Computed values

When S on N's site in β-Si3N4 (space group P63/m) (2c (on the threefold axis) N site, charge -1, no free-carrier scattering, 1e20 defects/cm³) is calculated with r²SCAN + T-matrix and Boltzmann transport (remark: this method missed its lab check on dopants that give free carriers; the defect's scattering is probably a little low; this method makes the pure crystal's conductivity far too high), the lattice thermal conductivity perpendicular to the c axis at 300 K is 79.5 W m-1 K-1 and the lattice thermal conductivity along the c axis at 300 K is 150 W m-1 K-1.
When CH2CC* → CHCC* + H* on Al/Cu-terminated η2-CuAl(001) (axes b < c < a) is calculated with rev-vdW-DF2, the C-H bond length in the transition state (breaking bond) is 1.72 Å, the magnitude of the TS imaginary frequency with the slab atoms held fixed is 596 cm^-1, the net atomic Bader charges summed over the adsorbate in the transition state is -2.06 e and the zero-point energy contribution to the forward activation barrier is -0.18 eV.
We ran r²SCAN+rVV10//rev-vdW-DF2 on ZnCl adsorbed on Ru(0001) precovered with 15.7 Zn per nm² (1.02 nm² cell) (remark: the same calculation in rev-vdW-DF2 missed its lab check on clean surfaces) and found that its formation energy, ΔE_form, using solid Zn, HCl gas and H2 gas as references is -0.94 eV.
We ran ωB97M-V/C-PCM//B3LYP-D4 on H3PO4-mediated Ge–O bond scission in the GeO2 model cluster Ge(OH)3-OGe(OH)3 in water (1 additional explicit water molecule(s), etchant 1 mol/L, associative pathway) (remark: this method missed its lab check; the change with temperature is unreliable) and found that its log10 of the pseudo-first-order Eyring rate constant per bond in s⁻¹ at 80 °C and 1 mol/L etchant is 7.0 and its log10 of the pseudo-first-order Eyring rate constant per bond in s⁻¹ at 160 °C and 1 mol/L etchant is 6.1.
We ran HSE06 on a Si dangling bond (backed by two Si and one Ge, a model of the Pb1 centre) near the interface of SiO2 on Si0.5Ge0.5(001) strained to Si (1.0 Å into the Si0.5Ge0.5 from interface 1, total charge -1, reaction: Si-H + H in a bond of the channel → bare Si + H2) (remark: one path at one site in one model; the bonds that change differ from those named; the products have a lower arrangement; this method missed its lab check) and found that its energy of the final state relative to the neutral dangling bond alone, H2 in the gas and an electron at the conduction edge of Si0.5Ge0.5 is -0.02 eV.
When Sc_Si–Mg_Si in 4H-SiC (space group P63mc, No. 186) (most stable configuration of each charge state) is calculated with HSE06 (remark: the spin is unsure; not checked against measurements), the change in charged-state formation energy at EF = VBM, q = +1, hydrostatic ΔV/V = -1.5% is 367 meV, the change in charged-state formation energy at EF = VBM, q = +1, hydrostatic ΔV/V = +1.5% is -364 meV, the change in defect formation energy at -2% biaxial strain in the (001) plane for charge state +1, with the Fermi level at the VBM is 1054 meV, the change in defect formation energy at +2% biaxial strain in the (001) plane for charge state +1, with the Fermi level at the VBM is -961 meV, the ΔE_form (-1% strain, uniaxial stress ∥ [100], q = +1, EF at VBM, most stable orientation) is 253 meV and the ΔE_form (+1% strain, uniaxial stress ∥ [100], q = +1, EF at VBM, most stable orientation) is -179 meV.
We ran rev-vdW-DF2 on the band of the Ge-H stretch of GeH bonded to three Si (one mode per cell) at the reacting site before the step Br* + H* → HBr(g) (at neighbouring atoms of two dimers in one row (Ge-Br and Ge-H)) on Si(001)-2×1 with adsorbed H on all spectator sites (in-plane cell area of 2.4 nm²) (remark: not checked against measurements) and found that its infrared intensity I⊥ (per cell, field perpendicular to the surface plane) is 17 km/mol.
When HCOOH* decomposition to COOH* and H* on the (111) face of rhodium carrying 1.3 acetylacetonate groups per square nanometer (1.57 nm² cell, acac: acetylacetonate) is calculated with harmonic transition-state theory on RPBE//rev-vdW-DF2, the log10 of the forward rate constant in s⁻¹ at 200 °C is 6.2, the log10 of the forward rate constant in s⁻¹ at 300 °C is 7.3, the log10 of the forward rate constant in s⁻¹ at 400 °C is 8.1 and the log10 of the backward rate constant in site⁻¹ s⁻¹ at 300 °C and unit coverages is 1.7.